DFT results

Compound  Case  Method  Remark  Energy change on moving the defect from bulk NiAl to the boundary (negative if energetically favourable) [eV]
diffusion of the pair of substitutional Ge and a vacancy on Ni sites along the Σ3 (111)[1-10] symmetric tilt grain boundary in CsCl-type NiAl  -  DFT-r2SCAN  not checked against measurements  -1.35
diffusion of the pair of substitutional S and a vacancy on Ni sites along the coincidence interface of NiAl(110) with Ta-terminated WC-type TaN(0001)  matched at 13:20 surface cells, rotated by 16.1°, TaN strained by 1.5% and -0.6%  RPBE  the same calculation in r2SCAN missed its lab check; an idealized interface  -2.33